diamond(100)-(2×1), with one H on each dimer atom, recoil ejection of CH from the surface, whole CH group kicked along the outward surface normal, 3 C–C bonds to the surface, group's C atom 1.01 Å below the topmost atom, 1.01 nm² cell, 0 K / HSE06 on r2SCAN geometries (remark: the same calculation in r2SCAN missed its lab check on differences between elements' cohesive energies) / rigid separation energy of neutral CH from the surface (no atoms relaxed): 12.15 eV
Ge on Hf's site near the interface of monoclinic HfO2(001) on amorphous SiO2, m-HfO2, 0.5 Å from interface 2, 7×O coordination / HSE06 (remark: one site in one model; shallow levels aren't counted) / lowest-formation-energy charge state at the VBM of monoclinic HfO2: 2 e / stable charge state at EF = E_CBM of monoclinic HfO2: -2 e
monoclinic HfO2 [P21/c], vacancy–tungsten complex (VHf–WHf), charge -1, spin 1/2, about C1 symmetry, nucleus: O with 4 Hf at 2.12 to 2.25 Å, 2.74 Å from the atom with the most spin / HSE06 (remark: this charge is never the stable one) / smallest-magnitude principal value of the ¹⁷O hyperfine tensor: -0.78 MHz / ¹⁷O A-tensor eigenvalue of intermediate magnitude: -0.82 MHz / oxygen-17 hyperfine interaction tensor eigenvalue farthest from zero: -10.5 MHz / core-polarization contribution to the ¹⁷O isotropic hyperfine coupling constant: 2.38 MHz
H2_ads → 2 H_ads on Mo(110) (CH2CHCHCH2 precoverage = 1.8 nm⁻²), simulation cell of 1.12 nm² in the surface plane / rev-vdW-DF2 (remark: not checked against measurements; the layer has a lower arrangement that the search missed) / energy of reaction with all species adsorbed separately: -1.16 eV
Ti diffusion along the Σ5 (310)[001] symmetric tilt grain boundary in fcc Al / RPBE (remark: the same calculation in r2SCAN missed its lab check) / vacancy-mediated migration barrier of substitutional Ti on Al sites along [001], as an Ti–vacancy pair: 1.02 eV / Em(Ti_i) along [001], interstitial or interstitialcy: 0.96 eV / Em(Ti_i) along [1-30], interstitial or interstitialcy: 1.31 eV
interstitial N near the interface of SiO2 on Si3N4, 1.1 Å into the amorphous SiO2 from interface 2, bonded to 1 N + 1 Si at charge +1, bonded to 3 Si at charge -3 / TASK (remark: one site in one model; a metastable level in HSE06; its depth differs with its charge; the same calculation in HSE06 missed its lab check) / +1/0 CTL referenced to the VBM of amorphous Si3N4: 0.00 eV
a-In-Zn-O (cation ratio In:Zn = 2:1), O atom (bonded to 3 In and 1 Zn; 3.08 Å from the defect) at an O vacancy (charge 0; the missing O was bonded to 1 In and 2 Zn; nearest metals Zn at 1.7 Å, In at 1.8 Å, Zn at 2.4 Å, In at 3.5 Å and In at 3.5 Å) / r2SCAN (remark: such values missed their lab check; a learned potential made the glass; includes a lasting rearrangement of the glass) / C_Q (e²qQ/h) of ¹⁷O: 3.50 MHz / asymmetry parameter of the nuclear quadrupole interaction: 0.48
alpha-Al2O3, aluminum-site platinum (PtAl), spin-polarized, total moment 1 μB at charge state -4 and 0 μB at charge state -5 / HISS + one-dimensional multiphonon theory with HSE06 coupling (remark: it has rearranged away from the named sites; one charge is never the lowest (negative U); the same atoms are lower as another defect; an unsure charge correction; one vibration describes it poorly; the repulsion is overstated; such values missed their lab check badly, and real capture can be far faster) / electron-capture cross section of the -4 charge state at 300 K, direct multiphonon process: 3.3e-21 cm²